Formula  Space group  Theory  Remark  Result
tetragonal CsN₃  I4/mcm  r2SCAN meta-GGA  -  lowest optical phonon at the zone centre (negative if imaginary) 45.04 cm⁻¹; mean electronic relative permittivity 2.544; long-wavelength refractive index (mean over directions) 1.595; birefringence (extraordinary less ordinary index) -0.171
CsH₂P  Cm  r2SCAN meta-GGA  without LO-TO splitting  highest zone-center phonon 2281 cm⁻¹